Computed values

Crystal & Symmetry & Functional & Magnetization M [Bohr magnetons per atom] \\
\hline
monoclinic Al2Te2Se & Cc, No. 9 & DFT (r2SCAN) & 0.0 \\